Simulation summary

| Crystal | Space group | Case | Theory | Film RI at 193 nm | Imaginary refractive index k of the film at 193 nm |
|---|---|---|---|---|---|
| Hg2ZnTe3 | I-4m2 | gap: HSE06, wavelength: 193, period: 100, width: 30, height: 150 | r²SCAN with the gap of HSE06, with independent particles | 1.96 | 2.06 |
| AgCu2TaSe4 | P-42m | gap: HSE06, wavelength: 193, period: 100, width: 30, height: 150 | r²SCAN with the gap of HSE06, with independent particles | 2.27 | 1.10 |
| Bi2PdO4 | P4/ncc | gap: HSE06, wavelength: 193, period: 100, width: 30, height: 150 | PBEsol with the gap of HSE06, with independent particles | 2.78 | 1.70 |
| CaRe4B4 | P4_2/n | gap: HSE06, wavelength: 193, period: 100, width: 30, height: 150 | r²SCAN, with independent particles | 1.96 | 2.09 |